Simulation summary

Q: What does r²SCAN+rVV10 give for C14H16N2S2 (P21/c)?
A: The EFG Vzz (N) is -8.82 ×10²¹ V/m², the nitrogen electric field gradient (EFG) asymmetry parameter is 0.10, the magnitude of the N quadrupole coupling constant is 4.36 MHz, the highest zero-field quadrupole resonance frequency of the N nuclei is 3.38 MHz, the EFG Vzz (S) is 15.9 ×10²¹ V/m² and the sulfur electric field gradient (EFG) asymmetry parameter is 0.41.

Q: What does r²SCAN+rVV10 give for CuGe2Se4 (P-42m)?
A: The number of 3d electrons per copper atom in filled states is 9.7, the occupied Cu 3d band centre relative to EF is -2.71 eV, the number of 4s electrons per germanium atom in filled states is 1.5, the occupied Ge 4s band centre relative to EF is -9.67 eV, the number of 4p electrons per germanium atom in filled states is 2.2 and the number of 4p electrons per selenium atom in filled states is 4.4.

Task: estimate the DFT-r2SCAN result for MnPtSi (Pnma).
Answer: average Bader volume of Mn 11.2 Å^3, average Bader volume of Pt 21.1 Å^3 and average Bader volume of Si 11.2 Å^3

Q: What does DFT-r2SCAN give for V2Ni9Sb (P4/mmm)?
A: The E_f is -0.14 eV atom⁻¹.